Computed values

Q: What does MACE-MPA-0 (machine-learned potential) give for BaPbHf2O6 (P4/mmm)?
A: The Hill shear modulus is 90.06 GPa, the Young's modulus (Voigt–Reuss–Hill average) is 229.3 GPa, the elastic tensor component C11 is 308.9 GPa, the elastic tensor component C12 is 101.7 GPa, the elastic tensor component C13 is 96.05 GPa and the elastic tensor component C33 is 309.0 GPa.

Q: What does r2SCAN give for SnHf2Sr3O9 (P4/mmm)?
A: The volume per atom is 13.7 Å³ per atom.

Task: estimate the PET-OMat-S (machine-learned potential) result for PdCo (R-3m) (+1% uniaxial deformation along [0001]).
Answer: volume per atom 13.4 Å³ per atom

Task: estimate the PBEsol result for TiSi2GeO8 (P-1) (under 12 GPa) (remark: doubtful).
Answer: electron effective mass 2.02 mₑ

Q: What does PBEsol give for diplatinum silicide (P-62m)?
A: The average DOS within approximately ±0.2 eV of the Fermi level is 0.205 states/eV per atom.

Q: What does EAM (force field) give for Ti2CoCu (P4/mmm)?
A: The volume per atom is 14.4 Å³ per atom.

Task: estimate the SevenNet-l3i5 (machine-learned potential) result for Hg2Cd2S3Se (Cm).
Answer: bulk modulus B_0 50 GPa

Q: What does PBEsol give for stannite copper manganese tin sulfide (I-42m)?
A: The E_f is -0.41 eV atom⁻¹.

Q: What does PBE give for a 2D slab of tantalum(IV) selenide (uniaxial ε = +1.5% along the shortest lattice translation)?
A: The lowest optical phonon frequency at Γ (imaginary shown as negative) is 129.2 cm-1.

Q: What does PBEsol give for Ga2CdMgSc2O8 (Pm)?
A: The a-axis lattice constant is 5.781 angstrom, the b lattice parameter is 3.305 angstrom, the cell length c is 8.847 angstrom, the mass density is 4.971 g cm⁻³, the mean nearest-neighbour distance is 1.986 angstrom and the conventional unit-cell parameter β is 102.5 degrees.

Task: estimate the PBEsol result for HgRu3C (Pm-3m) (remark: doubtful).
Answer: volume per atom 13.4 Å³ per atom

Q: What does PBEsol give for Cu2AuI3 (P3m1) (-2.4% uniaxial deformation along [11-20])?
A: The volume per atom is 28.4 Å³ per atom.

Task: estimate the PBEsol result for TaVO4 (Cmc2_1) (remark: doubtful: the gap is so narrow that the bands may be inverted).
Answer: hole conductivity effective mass (directional harmonic mean) 2.397 mₑ

Q: What does PBE give for HfCdCu2O4 (C2/m) (under biaxial strain of +3% in the (001) plane)?
A: The theoretical lowest direct band-gap energy E_dir is 1.229 eV.

Task: estimate the PBE+D3(BJ) result for SiSe2 (Ibam) (-2.4% uniaxial strain along [001]).
Answer: hole conductivity effective mass (directional harmonic mean) 1.202 mₑ, strain energy per atom 4.546 meV/atom and uniaxial stress (tension positive) -2.054 GPa

Task: estimate the PBE result for Ir7V4Ge6 (Im-3m).
Answer: volume per atom 15.3 Å³ per atom

Q: What does PBEsol give for ordered Hf0.6Zr0.4C (R-3m) (+2% uniaxial deformation along [0001])?
A: The average DOS within approximately ±0.2 eV of the Fermi level is 0.149 states/eV per atom, the strain energy per atom is 6.221 meV/atom and the uniaxial stress (tension positive) is 8.160 GPa.

Task: estimate the PBEsol result for half-Heusler MnIrSb (F-43m).
Answer: average DOS within approximately ±0.2 eV of the Fermi level 0.433 states/eV per atom, mean magnitude of the group velocity on the Fermi surface 4.287 10⁵ m/s, spin polarization around the Fermi energy 66.36 % and largest single-site spin moment (m_max) 3.203 μ_B

Q: What does r2SCAN give for ordered Nb0.4Ta0.6 (I4/mmm) (lattice parameters set to Nb2W3 values)?
A: The mean nearest-neighbour distance is 2.780 angstrom and the Ta-site bond length averaged over the 8 nearest neighbours is 2.791 angstrom.

Task: estimate the PET-OMat-S (machine-learned potential) result for NiPtSi2 (Pmc2_1) (under biaxial strain of +1% in the (010) plane).
Answer: volume per atom 13.8 Å³ per atom

Task: estimate the PET-OMat-S (machine-learned potential) result for Cu2MnGaTe4 (I-4) (+1.6% biaxial strain in the (001) plane, other dimensions held).
Answer: strain energy per atom 4.312 meV/atom and mean in-plane stress σ_∥ (positive = tensile) 1.498 GPa

Task: estimate the HSE06@PBE result for HfSr3F10 (Pmmm).
Answer: theoretical band gap 7.66 eV

Task: estimate the PBEsol result for Sr3ZrHf2O9 (P4/mmm).
Answer: theoretical band gap 3.47 eV

Q: What does PBEsol give for rock-salt lithium chloride (Fm-3m)?
A: The electron effective mass is 0.46 mₑ.